[r²SCAN+rVV10] triclinic C₂₄H₂₇N₃O₈SZn (space group P1): gap slope with pressure = 23.8 meV/GPa, theoretical gap slope with log volume = -0.35 eV, theoretical least direct gap slope with log volume = -0.57 eV, hydrostatic bulk modulus = 14.9 GPa
[r²SCAN+U] orthorhombic ZnFeRhO₄ (space group Imma): gap slope with pressure = -2.7 meV/GPa, theoretical gap slope with log volume = 0.53 eV, theoretical least direct gap slope with log volume = 0.43 eV, log moment slope with log volume = 0.04, hydrostatic bulk modulus = 192 GPa